{"formula": "potassium hafnium oxide K2Hf2O5", "sg": "Pnna, No. 52", "case": "-1.5% biaxial strain parallel to (001)", "xc": "PBEsol", "cell volume per atom [A^3/atom]": 14.6}
{"formula": "ordered Hf0.5Zr0.25Ti0.25O2", "sg": "P-42m, No. 111", "xc": "PBE", "unit-cell parameter a [Å]": 5.079, "cell length c [Å]": 5.092, "ρ [g/cm3]": 7.890, "nearest-neighbor distance averaged over all atoms [Å]": 2.005}
{"formula": "ordered Ba0.5Ca0.5HfO3", "sg": "Imm2, No. 44", "xc": "PBEsol", "E_form [eV/atom]": -3.46}
{"formula": "platinum nickel silicide PtNiSi", "sg": "I-4m2, No. 119", "xc": "revPBE", "near-Fermi-level density of states (DOS, window half-width ≈ 0.2 eV) [states/eV per atom]": 0.500, "average band velocity magnitude at E_F [10⁵ m/s]": 5.717}